crystal; system; functional; shortest nonbonded distance from adsorbate H to surface H [Å]; largest change in C-O bond length on adsorption [Å]; largest change in O-H bond length on adsorption [Å]; largest change in C-C bond length on adsorption [Å]
acetic acid adsorbed on Ge(110), with one H on each top Ge atom; adsorbed as the whole molecule, 0.74 per square nanometre; r²SCAN+rVV10; 2.04; -0.004; 0.003; -0.001